DFT results

HSEsol gives tetragonal Sc2ZrCo3(110) surface (space group P4/mmm) (8.8 Å thin film) a magnetic moment per atom of 0.29 μB per atom.

DFT-PBEsol predicts that a (110) film of Mg2Sc3Ni2 (about 11 Å thick (on the ordered crystal's own axes), with Cd for the outermost Mg) has a magnetic moment per atom of 0.05 μB per atom.

DFT-PBEsol gives tetragonal URh2Ge2(100) surface (space group P4/nmm) (8.3 Å thin film) (remark: not the ground state) a magnetic moment per atom of 0.36 μB per atom.

DFT-r2SCAN predicts that the (001) surface of RaCrS2 (space group P4/nmm) (9.1 Å film) has a magnetic moment per atom of 1.00 μB per atom.

PBEsol+SOC gives monoclinic KNaPuCl6 (space group Cm) a magnetic moment per atom of 0.41 μB per atom.

DFT-HSE06 predicts that MnCuIn2 (space group P4/mmm) (remark: doubtful: it relaxed to a cell whose proportions differ from the given one's by over 8%) has a magnetic moment per atom of 1.01 μB per atom.

DFT-PBEsol predicts that tetragonal Sr2Ag2NiO2Se2(100) surface (space group I4/mmm) (5.9 Å thin film) has a magnetic moment per atom of 0.09 μB per atom.

DFT-PBEsol predicts that rhombohedral VCo2Ni(0001) surface (space group R-3m) (17.9 Å thin film) (remark: doubtful) has a magnetic moment per atom of 0.24 μB per atom.

DFT-r2SCAN gives trigonal RbCoBiCl6(11-20) surface (space group P312) (6.7 Å thin film) a magnetic moment per atom of 0.33 μB per atom.

DFT-PBEsol gives the (110) surface of FePd8 (space group I4/mmm) (11.6 Å film) a magnetic moment per atom of 0.62 μB per atom.

DFT-HSE06 gives layered perovskite potassium tetrafluoronickelate (remark: not the ground state) a magnetic moment per atom of 0.29 μB per atom.

DFT-PBEsol predicts that the (10-11) surface of CoPt4 (space group R-3m) (7.1 Å film) has a magnetic moment per atom of 0.55 μB per atom.